Computed values

[TASK on r2SCAN geometries] substitutionally Sb-doped MgZnO2 (Pmc21, 6.25% of Zn sites, 1.3×10²¹ cm⁻³), ordered alloy, periodic array of neutral dopants, at the undoped r2SCAN lattice, site symmetry m, no spin-orbit coupling (remark: not checked against measurements; another form is close in energy, and other methods may prefer it; dopant states pin the Fermi level, so the carrier count is an estimate): mean energy of the second-lowest Sb p level in the conduction band (above the valence band edge) = 5.98 eV, bottom of the second-lowest Sb p level in the conduction band (above the valence band edge) = 5.72 eV, top of the second-lowest Sb p level in the conduction band (above the valence band edge) = 6.26 eV, filling of the second-lowest Sb p level in the conduction band = 0.0 %, share on Sb of the second-lowest Sb p level in the conduction band = 34 %